DFT results

r2SCAN+rVV10 run on ICl3 [P-1, triclinic] finished: magnetic moment = 0.00 Bohr magnetons per atom
DFT (r2SCAN) run on YIrGa [Pnma, orthorhombic] finished: compression modulus = 133 GPa
DFT (r2SCAN) run on Y2Se3 [Fddd] finished: shear modulus μ = 28 GPa, Young's modulus (Y) = 70 GPa
r2SCAN+U run on TlMn2F5 [Imm2] finished: ρ_calc = 5.05 g/cc, formation energy with respect to competing phases = 123 meV per atom
DFT (r2SCAN) run on ScPd [Pm-3m] finished: shear modulus μ = 40 GPa, Young's modulus (Y) = 107 GPa
GW (G0W0 from HSE06) run on LaMg3Sb3 [R-3, rhombohedral], start: HSE06 finished: theoretical Eg = 1.25 eV
r2SCAN+rVV10 run on Cs3Fe3O4F4 [P-4, tetragonal] (remark: the magnetic order is undecided) finished: largest atomic magnetic moment = 3.54 μB, μ_0M_s = 0.20 T, energy of the lowest non-ferromagnetic order relative to the ferromagnetic state = -391 meV per magnetic atom
r2SCAN+rVV10 run on CaPb6Ti7O21 [P4mm, tetragonal] finished: compression modulus = 98 GPa
DFT (r2SCAN) run on SrBe2As2 [P-3m1, trigonal] finished: magnetic moment = 0.00 Bohr magnetons per atom
hybrid DFT (HSE06) run on half-Heusler HoAuSn (remark: 4f levels left out) finished: theoretical Eg = 0.20 eV
r2SCAN+rVV10 run on HgAu2O2 [P41212] finished: E_f = -0.17 eV atom⁻¹
DFT-PBEsol run on TiP2 [Pnma, orthorhombic] finished: mean atomic volume = 13.7 Å³ per atom